{"compound": "P in place of one Ni atom 0.7 Å below the Ni-terminated δ-Ni2Si(100) surface", "system": "axes b < a < c", "method": "RPBE on rescaled rev-vdW-DF2 geometries", "remark": "the same calculation in rev-vdW-DF2 missed its lab check on pure metals", "energy of segregation from the corresponding site 3.8 Å deep to this site (negative if favorable) [eV]": -0.65}